DFT results

The (10-10) surface of 2H-LiNbS2 [P63/mmc] (14.4 Å film) was studied in GGA-PBE, where its ionization potential equals 4.53 eV.

Within GGA-PBE, the (110) surface of NiW [P4/mmm] (5.6 Å film) is found to have a work function of 4.38 eV.